Computed values

[MACE-MPA-0 (machine-learned potential)] RuTiPb2O6 (space group #87) (remark: without LO-TO splitting): highest phonon wavenumber at q = 0 (without LO–TO splitting) = 705 1/cm
[PET-OMat-S (machine-learned potential)] trimagnesium diantimonide (Mg3Sb2) (space group #164) (remark: without LO-TO splitting): highest phonon wavenumber at q = 0 (without LO–TO splitting) = 238 1/cm